First-principles data

compound & space group & system & functional & result \\
\hline
Mg2V2O7 & P-1 & -3% biaxial strain in the (001) plane & r2SCAN+D3(BJ) & calculated band gap 3.53 eV \\
Fe6CoPt2Ni & P4mm, No. 99 & at 5 GPa & r2SCAN meta-GGA & lattice constant a 2.744 Å; lattice constant c 16.21 Å; density 11.47 g/cm³; mean distance to the nearest neighbour 2.504 Å; shortest distance from Ni to its first shell of neighbours 2.432 Å; longest distance from Ni to its first shell of neighbours 2.937 Å \\
FeIr4In3 & P4/mmm & - & r2SCAN meta-GGA & formation energy -0.11 eV per atom \\
SnWO5 & C2, No. 5 & +3% uniaxial strain along [010] & GGA-PBEsol & mean electron effective mass 1.28 electron masses \\